Simulation summary

GGA-PBEsol gives wurtz-stannite Li$_2$CdSnS$_4$ (+3.6% isotropic strain within the (001) plane) a longest center-to-vertex distance in the Li coordination polyhedron of 2.526 Å and a strain along the (001) plane normal of -2.704 %.
GGA-PBEsol predicts that LiNbO$_3$ (C2/m, no. 12) (uniaxially strained by +1.6% along [010]) has a longest center-to-vertex distance in the Li coordination polyhedron of 2.055 Å and a strain averaged over the two transverse directions of -0.103 %.
GGA-PBEsol gives LiSb$_2$ (Cmcm, no. 63) (+1.5% isotropic strain within the (100) plane) a longest center-to-vertex distance in the Li coordination polyhedron of 3.280 Å.
GGA-PBE predicts that β-LiGaO$_2$ (+0.5% isotropic strain within the (010) plane) has a longest center-to-vertex distance in the Li coordination polyhedron of 2.017 Å and a strain along the (010) plane normal of -0.399 %.
GGA-PBEsol predicts that LiAgCSe$_3$ (Cc, no. 9) (under 6 GPa) has a longest center-to-vertex distance in the Li coordination polyhedron of 2.997 Å and a volumetric strain of -12.66 %.
GGA-PBE predicts that Li$_2$CoRhO$_4$ (C2/m, no. 12) (-1.5% isotropic strain within the (100) plane) has a longest center-to-vertex distance in the Li coordination polyhedron of 2.244 Å and a strain along the (100) plane normal of 1.068 %.
GGA-PBEsol predicts that Li$_2$GeO$_3$ (Cmc2$_1$, no. 36) (-2.4% isotropic strain within the (001) plane) has a longest center-to-vertex distance in the Li coordination polyhedron of 2.071 Å and a strain along the (001) plane normal of 1.670 %.
GGA-PBEsol predicts that LiTaO3 (Cmcm) (-3% biaxial strain in the (100) plane) has a longest center-to-vertex distance in the Li coordination polyhedron of 2.112 Å and a strain along the (100) plane normal of 2.640 %.
GGA-PBEsol gives LiSb$_3$O$_8$ (P2$_1$/c, no. 14) (under 6 GPa) a longest center-to-vertex distance in the Li coordination polyhedron of 2.086 Å and a volumetric strain of -3.816 %.
PBE+D3(BJ) predicts that Li$_2$P$_3$ (C2/m, no. 12) (under 4.5 GPa) has a longest center-to-vertex distance in the Li coordination polyhedron of 2.461 Å and a volumetric strain of -8.242 %.
GGA-PBE gives ordered LiTa$_{0.5}$Nb$_{0.5}$O$_3$ (Amm2, no. 38) (+1.5% isotropic strain within the (100) plane) a longest center-to-vertex distance in the Li coordination polyhedron of 2.104 Å and a strain along the (100) plane normal of -0.716 %.
r²SCAN predicts that LiBiV$_4$O$_{12}$ (P$\bar{1}$, no. 2) (under 7.5 GPa) has a longest center-to-vertex distance in the Li coordination polyhedron of 2.154 Å and a volumetric strain of -7.099 %.
r²SCAN predicts that Li3TaO4 (Pmn21) (+1% uniaxial strain along [001]) has a longest center-to-vertex distance in the Li coordination polyhedron of 2.054 Å.
GGA-PBEsol gives LiCu$_4$BiO$_4$ (C2, no. 5) (-0.5% isotropic strain within the (001) plane) a longest center-to-vertex distance in the Li coordination polyhedron of 2.066 Å and a strain along the (001) plane normal of 0.443 %.
GGA-PBE gives Li2MnCl4 (Fmmm) a longest center-to-vertex distance in the Li coordination polyhedron of 2.619 Å.
GGA-PBE gives LiVAsO5 (Pnma) (-0.75% uniaxial strain along [100]) a longest center-to-vertex distance in the Li coordination polyhedron of 2.270 Å and a strain averaged over the two transverse directions of 0.192 %.
GGA-PBE gives ordered LiAgSnSb$_{1.5}$As$_{0.5}$ (Fmm2, no. 42) (-1.6% isotropic strain within the (100) plane) a longest center-to-vertex distance in the Li coordination polyhedron of 3.382 Å and a strain along the (100) plane normal of 1.544 %.
GGA-PBEsol predicts that LiCaN (Pnma, no. 62) (+1% isotropic strain within the (001) plane) has a longest center-to-vertex distance in the Li coordination polyhedron of 2.162 Å and a strain along the (001) plane normal of -0.720 %.
GGA-PBEsol predicts that LiSr$_2$Ge$_3$ (Pnnm, no. 58) (uniaxially strained by -1% along [010]) has a longest center-to-vertex distance in the Li coordination polyhedron of 2.896 Å and a strain averaged over the two transverse directions of 0.180 %.
GGA-PBEsol gives ordered Na$_{0.5}$Li$_{0.5}$GaSe$_2$ (C222$_1$, no. 20) (uniaxially strained by +1.5% along [010]) a longest center-to-vertex distance in the Li coordination polyhedron of 2.633 Å and a strain averaged over the two transverse directions of -0.358 %.
GGA-PBEsol gives ordered Li$_2$Sn$_{0.5}$Si$_{0.5}$P$_2$ (Amm2, no. 38) (under 12 GPa) a longest center-to-vertex distance in the Li coordination polyhedron of 2.444 Å and a volumetric strain of -16.48 %.
GGA-PBE predicts that ordered Na$_{0.5}$Li$_{0.5}$O$_4$Cl (Amm2, no. 38) (+1.2% isotropic strain within the (100) plane) has a longest center-to-vertex distance in the Li coordination polyhedron of 2.410 Å and a strain along the (100) plane normal of -0.503 %.
r²SCAN predicts that LiAlNb$_2$O$_6$ (Pmm2, no. 25) (under 8 GPa) has a longest center-to-vertex distance in the Li coordination polyhedron of 2.204 Å and a volumetric strain of -6.258 %.
DFT-LDA predicts that LiFeNbO$_4$ (Imma, no. 74) (uniaxially strained by -1.2% along [100]) has a longest center-to-vertex distance in the Li coordination polyhedron of 1.978 Å and a strain averaged over the two transverse directions of 0.351 %.